Computed values

DyCo0.75Ru0.25Si (space group Pnma), random alloy by r2SCAN → volume per atom 17 Å^3/atom
Cu3As0.375Sb0.625Se4 (space group I-42m, No. 121), randomly substituted solid solution by r2SCAN → mixing energy 1.4 meV atom⁻¹, enthalpic interaction parameter 0.047 eV per shared site, volumetric mass density 5.72 g/cm^3, (V − V_Vegard)/V_Vegard 0.0 %